{"compound": "monoclinic Rb3KCu2As2", "space_group": "Pm, #6", "method": "HSE06", "ΔE_f [eV atom⁻¹]": -0.40}
{"compound": "BiAuF6", "space_group": "Fm-3m", "method": "r2SCAN", "remark": "doubtful: it includes the strain energy of another functional's geometry", "ΔE_f [eV atom⁻¹]": -1.68}
{"compound": "Ag3BiSe4", "space_group": "Pc", "method": "TM", "remark": "doubtful: it includes the strain energy of another functional's geometry", "ΔE_f [eV atom⁻¹]": 0.08}
{"compound": "orthorhombic Ba2CdBi2", "space_group": "Cmc21, #36", "method": "PET-OMat-S (machine-learned potential)", "ΔE_f [eV atom⁻¹]": -0.74}
{"compound": "monoclinic MgMnCl4", "space_group": "P2/m, #10", "method": "r2SCAN", "remark": "doubtful: it includes the strain energy of another functional's geometry", "ΔE_f [eV atom⁻¹]": -1.88}
{"compound": "VRu7", "space_group": "P-6m2", "method": "r2SCAN+rVV10", "ΔE_f [eV atom⁻¹]": -0.08}
{"compound": "orthorhombic TaCd", "space_group": "Cmme, #67", "method": "RPA@r2SCAN", "ΔE_f [eV atom⁻¹]": 0.09}
{"compound": "NbTa3Co7Cu", "space_group": "P3m1", "method": "r2SCAN", "remark": "doubtful: it includes the strain energy of another functional's geometry", "ΔE_f [eV atom⁻¹]": -0.05}
{"compound": "VHfS2Se2", "space_group": "P-3m1", "method": "r2SCAN", "remark": "doubtful: it includes the strain energy of another functional's geometry", "ΔE_f [eV atom⁻¹]": -1.30}
{"compound": "hexagonal Mg4NiPdGe2", "space_group": "P-6m2, #187", "method": "PET-OMat-S (machine-learned potential)", "ΔE_f [eV atom⁻¹]": -0.33}
{"compound": "GeC", "space_group": "P-6m2", "method": "LDA", "remark": "doubtful: it includes the strain energy of another functional's geometry", "ΔE_f [eV atom⁻¹]": 1.62}
{"compound": "HfZr4C4As", "space_group": "I4/mmm", "method": "HSE06", "remark": "doubtful: it includes the strain energy of another functional's geometry", "ΔE_f [eV atom⁻¹]": -0.87}
{"compound": "tetragonal Na2Zn2AsP", "space_group": "P-4m2, #115", "method": "PBEsol", "ΔE_f [eV atom⁻¹]": -0.23}
{"compound": "monoclinic Ba2SrCaSe3S", "space_group": "C2/m, #12", "system": "C2/m site ordering, fraction of unlike pairs = 50%", "method": "optB88-vdW", "remark": "doubtful: it includes the strain energy of another functional's geometry", "ΔE_f [eV atom⁻¹]": -2.18}
{"compound": "K2CaSnSe4", "space_group": "P2/m", "method": "WC", "remark": "doubtful: it includes the strain energy of another functional's geometry", "ΔE_f [eV atom⁻¹]": -1.11}
{"compound": "tetragonal Ti2W2N3", "space_group": "I4/mmm, #139", "method": "PET-OMat-S (machine-learned potential)", "ΔE_f [eV atom⁻¹]": -0.96}
{"compound": "tetragonal BaCuO2", "space_group": "P4/nmm, #129", "method": "BEEF-vdW", "remark": "doubtful", "ΔE_f [eV atom⁻¹]": -1.64}
{"compound": "Rb2CaBr2I2", "space_group": "I4/mmm", "method": "PET-MAD-S 1.6 (machine-learned potential)", "ΔE_f [eV atom⁻¹]": -2.12}
{"compound": "hexagonal MgLa2N", "space_group": "P63/mmc, #194", "method": "PBEsol", "ΔE_f [eV atom⁻¹]": -0.72}
{"compound": "trigonal Pb2SeTe", "space_group": "P3m1, #156", "method": "HSE06", "ΔE_f [eV atom⁻¹]": -0.41}
{"compound": "rhombohedral NiPt2Cu4", "space_group": "R3m, #160", "method": "SevenNet-0 (machine-learned potential)", "ΔE_f [eV atom⁻¹]": 0.04}
{"compound": "trigonal HfTi4Se10", "space_group": "P-3m1, #164", "method": "r2SCAN+rVV10", "remark": "doubtful: it includes the strain energy of another functional's geometry", "ΔE_f [eV atom⁻¹]": -1.34}
{"compound": "orthorhombic Ga2AlN2As", "space_group": "Imm2, #44", "method": "r2SCAN", "ΔE_f [eV atom⁻¹]": -0.49}
{"compound": "trigonal Hf2ZrSe3Te3", "space_group": "P3m1, #156", "method": "LDA", "ΔE_f [eV atom⁻¹]": -1.12}
{"compound": "rhombohedral In2BiTe", "space_group": "R-3m, #166", "method": "MACE-MPA-0 (machine-learned potential)", "ΔE_f [eV atom⁻¹]": -0.12}
{"compound": "monoclinic VWSe3Te", "space_group": "C2/m, #12", "method": "SOGGA", "remark": "doubtful: it includes the strain energy of another functional's geometry", "ΔE_f [eV atom⁻¹]": -0.43}
{"compound": "ZrCo5", "space_group": "Cmmm", "method": "LDA", "remark": "doubtful: it includes the strain energy of another functional's geometry", "ΔE_f [eV atom⁻¹]": -0.13}
{"compound": "cubic MgNbCu4", "space_group": "F-43m, #216", "method": "PBEsol", "ΔE_f [eV atom⁻¹]": 0.08}
{"compound": "hexagonal KLaO2", "space_group": "P63/mmc, #194", "method": "PBEsol", "ΔE_f [eV atom⁻¹]": -2.69}
{"compound": "InGa6Sb7", "space_group": "R3", "method": "SCAN+rVV10", "remark": "doubtful: it includes the strain energy of another functional's geometry", "ΔE_f [eV atom⁻¹]": -0.13}
{"compound": "tetragonal Ti2TaMo", "space_group": "P4/mmm, #123", "method": "MACE-MPA-0 (machine-learned potential)", "ΔE_f [eV atom⁻¹]": 0.01}
{"compound": "rhombohedral BaGeS2O8", "space_group": "R-3m, #166", "method": "MACE-MPA-0 (machine-learned potential)", "ΔE_f [eV atom⁻¹]": -1.89}